When CsAlS2 [C2/c] (+0.8% uniaxial strain along [010]) is calculated with MACE-MPA-0 (machine-learned potential), the volume per atom is 32.4 Å^3/atom.

When Cd2ZnSSe2 [Imm2] is calculated with MACE-MPA-0 (machine-learned potential) (remark: without LO-TO splitting), the top zone-centre optical mode is 249 1/cm.

When AlB4Sb5 [R3m] is calculated with HISS, the volume per atom is 19.6 Å^3/atom.

When Pd4Se [P-421c] (-2% biaxial strain in the (001) plane) is calculated with PET-OMat-S (machine-learned potential), the lowest ω_opt(Γ) (< 0 if imaginary) is 63.13 1/cm.

When MnFe2ZnN [P4/mmm] (+2% biaxial strain in the (110) plane) is calculated with DFT-PBEsol (remark: without LO-TO splitting), the top zone-centre optical mode is 572 1/cm.

We ran DFT-PBEsol on In2AlP2Sb [Cm] and found that its vt (polycrystal) is 2.573 km s⁻¹ and its elastic Debye temperature θD is 287.6 K.

We ran revTPSS on Mg2NiCu3 [R-3m] and found that its near-Fermi-level density of states (DOS, window half-width ≈ 0.2 eV) is 0.355 states/eV per atom.

When MgHfIrAl [F-43m] is calculated with DFT-HSE06, the lowest ω_opt(Γ) (< 0 if imaginary) is 142.0 1/cm.

We ran DFT-PBEsol on Sr3SSe2 [Immm] and found that its B0 is 48 GPa.

We ran DFT-HSE06 on TaCu2Al [P4/mmm] (remark: without LO-TO splitting) and found that its top zone-centre optical mode is 363 1/cm.

When KRbCaZn2Se4 [Cm] is calculated with SevenNet-l3i5+D3(BJ) (machine-learned potential), the lowest ω_opt(Γ) (< 0 if imaginary) is 57.09 1/cm.

We ran PET-MAD-S 1.6 (machine-learned potential) on ordered CuGaTe1.5S0.5 [C2] and found that its B0 is 57 GPa.

We ran r2SCAN+rVV10 on Co4PtAl5 [P4/mmm] (remark: doubtful: it includes the strain energy of another functional's geometry) and found that its formation energy per atom is -0.64 eV per atom.

When Pb5HgS6 [P-3m1] is calculated with HSE12, the calculated energy gap is 1.14 eV.

When WNbS2Se2 [P3m1] is calculated with r2SCAN+D3(BJ), the lowest ω_opt(Γ) (< 0 if imaginary) is 23.83 1/cm.

We ran vdW-DF3-opt1 on HfZrS2Te2 [P-3m1] and found that its volume per atom is 25.4 Å^3/atom.